1. Bi2MgAlO6 in P21/c, monoclinic: r²SCAN net spin magnetisation including spin-orbit coupling 0.50 μB per formula unit
2. Ba2CuAuO4 in P4/mmm, tetragonal: r²SCAN net spin magnetisation including spin-orbit coupling 0.51 μB per formula unit